First-principles data

With transition-state theory on r2SCAN+rVV10, we obtain for AsH3 adsorbed on H-terminated Si(110) (one H per top-layer Si atom) (supercell area 1.25 nm², p<sub>gas</sub> = 10 Pa) (remark: not checked against measurements) a log10 of the equilibrium fractional coverage by the intact molecule, ignoring reactions (250 °C) of -9.1.
Calculations on trimethylamine adsorbed on methylated amorphous SiO<sub>2</sub> with 2.8 Si-CH<sub>3</sub>/nm² and 1.4 OH/nm² (model of SiOCH) (supercell area 1.45 nm², p<sub>gas</sub> = 10 Pa) with transition-state theory on rev-vdW-DF2//r2SCAN+rVV10 (remark: not checked against measurements; one patch of a glass that a learned potential made; the slab may have a lower form) yield a log10 of the equilibrium fractional coverage by the intact molecule, ignoring reactions (250 °C) of -5.2.
Calculations on Mo(C6H6)2 adsorbed on a full inhibitor layer of (dimethylamino)trimethylsilane (bound by SiMe3(NMe2) + H* → SiC3H9* + C2H7N; 2.7 per nm²), less one molecule per cell, on a-Al<sub>2</sub>O<sub>3</sub> with an OH site density of 7.2 sites/nm² (supercell area 1.11 nm², p<sub>gas</sub> = 10 Pa) with transition-state theory on HSE06-D3(BJ)//r2SCAN+rVV10 (remark: not checked against measurements; a structure isn't fully relaxed; one patch of a glass that a learned potential made; the slab has a lower form; with estimated vibrations) yield a log10 of the equilibrium fractional coverage by the intact molecule, ignoring reactions (250 °C) of -2.9.
Calculations on bis(ethylcyclopentadienyl)ruthenium adsorbed on a full inhibitor layer of acetylacetone (enol) (bound by Hacac → C5H7O2* + ½ H2; 2.7 per nm²), less one molecule per cell, on pristine W(110) (supercell area 1.48 nm², p<sub>gas</sub> = 10 Pa) with transition-state theory on rev-vdW-DF2//r2SCAN+rVV10 (remark: not checked against measurements; with estimated vibrations) yield a log10 of the equilibrium fractional coverage by the intact molecule, ignoring reactions (250 °C) of -0.5.